First-principles data

GaBPSb (No. 156), tin substitutional on phosphorus (Sn_P), 1 in 9
functional: DFT (PBEsol)
remark: doubtful
substitutional energy: 1.9 eV

BaCuSi (No. 198), strontium substitutional on barium (Sr_Ba), 1 in 8
functional: hybrid DFT (HSE06)
density of states N(E) averaged over approximately E_F ± 0.4 eV: 0.453 states/eV per atom

TiNbFe4 (No. 216), neutral iron-on-titanium antisite (Fe_Ti), 24-atom cell, from the pure elements
functional: SevenNet-0 (machine-learned potential)
formation enthalpy: 1.2 eV

ordered CdS0.75Se0.25 (No. 12), (010) facet, 5.8 Å film
functional: hybrid DFT (HSE06)
calculated band gap E_g: 0.0 eV